First-principles data

crystal, symmetry, case, functional, remark, electron effective mass m* [m0]
Cs2KRbTeSe5, No. 8, -, optPBE-vdW, -, 0.59
Li2TeF6, No. 149, -, LDA, -, 1.49
AuGaBrI3, No. 1, -, HSEsol, -, 0.38
YSiTe3, No. 162, "nanosheet, 1 layer", r2SCAN+rVV10, -, 0.38
HfZrTiSiO8, No. 82, -, r²SCAN, -, 2.46
Ra2TlTaO6, No. 225, -, r²SCAN, -, 0.34
HfGeO4, No. 141, -, r2SCAN+D3(BJ)-ATM, -, 0.47
ZrTi2Pt3Si3, No. 156, -, TM, -, 0.52
SnGe2Si2, No. 12, -, r²SCAN, -, 0.12
TaGaOBr2Cl2, No. 1, -, rev-vdW-DF2, doubtful, 0.88
RbKC2, No. 62, -, r²SCAN, -, 1.21
BaAgCuSeS, No. 12, -, r2SCAN+SOC, doubtful, 0.51
Hf2S3Se, Pm, "sheet, 1 layer", r2SCAN+D3(BJ), -, 0.43
Ca2PbI6, No. 162, "nanosheet, 3 layers", rVV10, -, 0.69
GeI2, No. 166, "nanosheet, 1 layer", rVV10, -, 0.23
ScSb3Se4Te2, No. 6, -, LDA, doubtful, 0.16